Simulation summary

WC run on Na4BaAs2 (R-3m) finished: formation energy = -0.59 eV per atom
MACE-MPA-0 (machine-learned potential) run on Fe4As3PTe4 (P1) finished: bulk modulus = 70 GPa
DFT-PBEsol run on Ta3VO10 (P1) finished: longitudinal speed of sound in a polycrystal = 5.286 km/s, transverse speed of sound in a polycrystal = 2.966 km/s, elastic Debye temperature = 435.1 K
DFT-PBEsol run on Y3GaO6 (R3) finished: shear modulus (Hill average) = 61.18 GPa, Young's modulus (Hill average) = 161.8 GPa, highest zone-centre vibration of the computed cell = 607.1 cm⁻¹, energy of mixing from Ga2O3 and Y2O3 in the R-3c structure = 53.54 meV/atom, Poisson's ratio (Hill average) = 0.322, longitudinal speed of sound in a polycrystal = 6.482 km/s
DFT-r2SCAN run on ordered InP0.75As0.25 (Amm2) finished: volume = 26.4 Å³ per atom
PET-OMAD-S+D3(BJ) (machine-learned potential) run on chalcopyrite CuBSe2 finished: mean lattice thermal conductivity at 300 K = 9.368 W/(m K), lattice thermal conductivity across the c axis at 300 K = 9.168 W/(m K), lattice thermal conductivity along the c axis at 300 K = 9.767 W/(m K), mean lattice thermal conductivity at 300 K with a single isotope of each element = 9.817 W/(m K)
DFT-r2SCAN run on MgYZnGa (F-43m), on the lattice of MgYAuGa finished: mean distance to the nearest neighbour = 2.979 Å, mean distance from the Zn site to its 8 nearest neighbours = 2.979 Å
SevenNet-0 (machine-learned potential) run on AgInTeSe (I2_12_12_1) finished: formation energy = -0.36 eV per atom
DFT-r2SCAN run on KRbMg3GeP4 (P2), +2.4% uniaxial strain along [001], other dimensions held finished: calculated band gap = 1.20 eV
revTPSS run on SrPdCl4 (I4/mcm) (remark: doubtful: it includes the strain energy of another functional's geometry) finished: formation energy = -1.46 eV per atom
DFT-PBEsol run on Y3Ag2AuCu3In3 (Imm2) finished: density of states within about 0.4 eV of the Fermi level = 0.374 states/eV per atom, shear modulus (Hill average) = 30.36 GPa, Young's modulus (Hill average) = 82.33 GPa, highest zone-centre vibration of the computed cell = 180.0 cm⁻¹, energy of mixing from YAgCuIn and YAuCuIn in the F-43m structure = -0.458 meV/atom, Poisson's ratio (Hill average) = 0.356
DFT-r2SCAN run on B-type yttrium(III) oxide, +3.38% shear strain between [100] and [010] finished: lowest optical phonon at the zone centre (negative if imaginary) = 91.23 cm⁻¹, mean electronic relative permittivity = 4.038, long-wavelength refractive index (mean over directions) = 2.010; vs expt.: unstrained Y2O3 (B, C2/m): refractive index 1.97 (at 589 nm); unstrained Y2O3 (Ia-3): electronic permittivity 3.7 (from n squared)
DFT-PBEsol run on Al4AsO3 (I4/mmm) finished: density of states within about 0.2 eV of the Fermi level = 0.359 states/eV per atom
WC run on HfTiB4 (Pmmm) finished: density of states within about 0.2 eV of the Fermi level = 0.121 states/eV per atom
PET-OMat-S (machine-learned potential) run on CuInSnSe4 (I-4) finished: lowest optical phonon at the zone centre (negative if imaginary) = 57.69 cm⁻¹, mean lattice thermal conductivity at 300 K = 3.412 W/(m K), lattice thermal conductivity across the c axis at 300 K = 2.854 W/(m K), lattice thermal conductivity along the c axis at 300 K = 4.528 W/(m K), mean lattice thermal conductivity at 300 K with a single isotope of each element = 3.459 W/(m K)
HSE12s run on Mg2V4CN (P-3m1) finished: volume = 12.6 Å³ per atom